{"compound": "InGa2N3", "space_group": "P3m1", "system": "on the lattice of InAl2N3", "method": "DFT-LDA", "calculated smallest direct gap [eV]": 0.741}
{"compound": "trigonal Cu2CaBaSi2", "space_group": "P-3m1, no. 164", "method": "r2SCAN+SOC", "volume per atom [Å³/atom]": 22}